Calculated properties

At the r2SCAN+rVV10, from the optical spectrum level, the zirconium cadmium carbide Zr3CdC [Cmcm] shows a plasma energy of the free electrons of 3.12 eV. According to r2SCAN, from the optical spectrum, Ba2Pd4Sb2Se [P-3m1] has a plasma energy of the free electrons of 3.37 eV. According to r2SCAN, from the optical spectrum, the silver bromide AgBr8 [C2/m] has a plasma energy of the free electrons of 1.60 eV. According to r2SCAN+rVV10, from the optical spectrum, the scandium gold mercury nitride Sc3AuHg2N2 [P-3m1] has a plasma energy of the free electrons of 3.56 eV. According to r2SCAN, from the optical spectrum, ZrCl3 (zirconium trichloride) [R-3c] has a plasma energy of the free electrons of 2.72 eV. According to r2SCAN, from the optical spectrum, K2Pd2In intermetallic [P4/nmm] (wavelength: 633, thickness: 10) has a plasma energy of the free electrons of 3.64 eV. According to r2SCAN+rVV10, from the optical spectrum, the yttrium bismuth telluride YBiTe [P4/nmm] has a plasma energy of the free electrons of 4.57 eV. According to r2SCAN, from the optical spectrum, the niobium nickel telluride NbNi6Te2 [I4mm] has a plasma energy of the free electrons of 3.02 eV. According to PBEsol, from the optical spectrum, MgHgIn intermetallic [P4mm] (wavelength: 300, thickness: 10) has a plasma energy of the free electrons of 7.81 eV. At the r2SCAN, from the optical spectrum level, LiGaAl intermetallic [Cmmm] shows a plasma energy of the free electrons of 7.61 eV. At the PBE, from the optical spectrum level, Y2NH2 [P-3m1] (wavelength: 633, thickness: 10) shows a plasma energy of the free electrons of 3.63 eV. According to PBE, from the optical spectrum, the iridium gallium silicide IrGaSi [F-43m] (wavelength: 532, thickness: 10) has a plasma energy of the free electrons of 7.37 eV. According to r2SCAN, from the optical spectrum, CuGa intermetallic [P213] has a plasma energy of the free electrons of 4.21 eV. At the r2SCAN, from the optical spectrum level, TaWTe4 [Pmn21] shows a plasma energy of the free electrons of 2.40 eV. At the PBEsol, from the optical spectrum level, BaPd2Al2 [P4/nmm] (wavelength: 633, thickness: 10) shows a plasma energy of the free electrons of 4.69 eV. According to r2SCAN, from the optical spectrum, Mg2AuIn intermetallic [F-43m] has a plasma energy of the free electrons of 6.48 eV. At the r2SCAN, from the optical spectrum level, Ba5Mg30P7 [P4/mmm] shows a plasma energy of the free electrons of 3.84 eV. According to r2SCAN+rVV10, from the optical spectrum, the sodium lithium nitride NaLi3N [R3m] has a plasma energy of the free electrons of 2.83 eV. At the r2SCAN, from the optical spectrum level, the aluminum zirconium nitride Al5Zr19N24 [P3m1] shows a plasma energy of the free electrons of 4.60 eV. According to r2SCAN+rVV10, from the optical spectrum, ordered Zr0.5Ti0.5Te2 [P2/m] has a plasma energy of the free electrons of 2.28 eV. At the r2SCAN, from the optical spectrum level, the zirconium indium lead carbide Zr2In2Pb5C [R-3m] shows a plasma energy of the free electrons of 5.56 eV. At the r2SCAN, from the optical spectrum level, B2 PdAl shows a plasma energy of the free electrons of 8.29 eV. At the r2SCAN+rVV10, from the optical spectrum level, ZrICl [P3m1] shows a plasma energy of the free electrons of 2.50 eV. According to r2SCAN, from the optical spectrum, Ca2Cu12Al5 intermetallic [R-3m] has a plasma energy of the free electrons of 4.24 eV. At the r2SCAN, from the optical spectrum level, MgPd2Sn intermetallic [Fm-3m] shows a plasma energy of the free electrons of 7.57 eV. At the r2SCAN, from the optical spectrum level, Ca2MgTl3 intermetallic [P4/mmm] shows a plasma energy of the free electrons of 6.57 eV. At the r2SCAN+rVV10, from the optical spectrum level, K2BH4 [P3m1] shows a plasma energy of the free electrons of 2.33 eV. At the r2SCAN, from the optical spectrum level, PdGe (palladium monogermanide) [P213] shows a plasma energy of the free electrons of 2.75 eV. According to r2SCAN, from the optical spectrum, MgPt4Ga4 intermetallic [R-3m] has a plasma energy of the free electrons of 5.76 eV. According to r2SCAN+rVV10, from the optical spectrum, AgSnSb3Te3 [R3m] has a plasma energy of the free electrons of 1.64 eV. According to r2SCAN, from the optical spectrum, ThRu2Al intermetallic [Fm-3m] has a plasma energy of the free electrons of 4.47 eV. At the r2SCAN, from the optical spectrum level, the potassium barium bismuth oxide KBaBi2O6 [Fm-3m] shows a plasma energy of the free electrons of 3.98 eV.